First-principles data

Si3Ge in the P-4m2 structure with 3.12% substitution of Ge by Te (3.8×10²⁰ cm⁻³), chemically ordered alloy, periodic neutral impurities, r2SCAN lattice of the undoped host, spin-orbit coupling neglected
functional: TASK on r2SCAN geometries
remark: not checked against measurements
energy of the conduction valley at 0.33 along Γ→Z above the CBM, undoped host: 0.254 eV
doping-induced change in the energy of the conduction valley at 0.33 of the way along Γ→Z relative to the CBM: 0.166 eV